1. tetragonal TiHf₆N₇ (I4/mmm), carbon incorporated on the nitrogen sublattice (CN) (site 3 of 4), C doping level: 7.14%: r2SCAN average DOS within approximately ±0.4 eV of the Fermi level 0.318 states/eV per atom
2. LaPdCuZn (R3m): r2SCAN average DOS within approximately ±0.4 eV of the Fermi level 0.571 states/eV per atom
3. L10 IrV (P4/mmm): optB88-vdW average DOS within approximately ±0.4 eV of the Fermi level 1.060 states/eV per atom
4. hexagonal niobium diselenide (P6₃/mmc), tin incorporated on the niobium sublattice (SnNb) (site 2 of 2), sublattice concentration 1/12: OFR2 average DOS within approximately ±0.4 eV of the Fermi level 0.590 states/eV per atom
5. tetragonal nickel aluminate (I4₁/amd), silver incorporated on the aluminum sublattice (AgAl), sublattice concentration 1/8: r2SCAN average DOS within approximately ±0.4 eV of the Fermi level 0.101 states/eV per atom, spin polarization ratio near the Fermi energy -72.27 %, cell spin magnetic moment 10 μB, maximum spin magnetic moment on a single atom 1.709 μB
6. cubic RuTa₃ (Pm-3n), zirconium incorporated on the tantalum sublattice (ZrTa), sublattice concentration 1/24: optB86b-vdW average DOS within approximately ±0.4 eV of the Fermi level 0.664 states/eV per atom
7. orthorhombic Ir₃Co₅Mo₈ (Fmm2): r2SCAN average DOS within approximately ±0.4 eV of the Fermi level 0.858 states/eV per atom, alloy formation enthalpy from the Pmma parent compounds MoIr and MoCo 13.53 meV/atom
8. NaCl-type indium arsenide, cadmium incorporated on the indium sublattice (CdIn), sublattice concentration 1/16: r2SCAN (remark: doubtful: this method may have relaxed the cell to another structure than the given one) average DOS within approximately ±0.4 eV of the Fermi level 0.517 states/eV per atom
9. BaIr2Sn2 (Cmme), Ge substituting for Sn (4-fold site), 1 in 12: HSE06 average DOS within approximately ±0.4 eV of the Fermi level 0.441 states/eV per atom
10. hexagonal yttrium disilicide (P6/mmm), arsenic incorporated on the silicon sublattice (AsSi), sublattice concentration 1/24: r2SCAN average DOS within approximately ±0.4 eV of the Fermi level 0.487 states/eV per atom
11. monoclinic ZnSnBaSb₂ (Cc), neutral barium vacancy (VBa), 30-atom simulation cell: HSE12s (remark: doubtful) average DOS within approximately ±0.4 eV of the Fermi level 0.169 states/eV per atom
12. monoclinic Sc₆PTe₃Se₂ (C2/m), neutral tellurium vacancy (VTe) (site 1 of 2), 36-atom simulation cell: HISS average DOS within approximately ±0.4 eV of the Fermi level 0.360 states/eV per atom
13. ScNbPd6 (P4/mmm), Au substituting for Pd (next to 4 Nb and 8 Pd), 1 in 24: N12 average DOS within approximately ±0.4 eV of the Fermi level 0.625 states/eV per atom
14. tetragonal Au₄AgMgCa (I-4m2): rVV10 average DOS within approximately ±0.4 eV of the Fermi level 0.315 states/eV per atom
15. orthorhombic Al₈CuWTi₂ (Amm2), gallium incorporated on the aluminum sublattice (GaAl) (next to 8 Al, 1 Cu, 2 Ti and 1 W), sublattice concentration 1/24: HSE06 average DOS within approximately ±0.4 eV of the Fermi level 0.318 states/eV per atom
16. tetragonal CuYSi (P4/nmm), lead incorporated on the silicon sublattice (PbSi), sublattice concentration 1/8: PBEsol average DOS within approximately ±0.4 eV of the Fermi level 0.400 states/eV per atom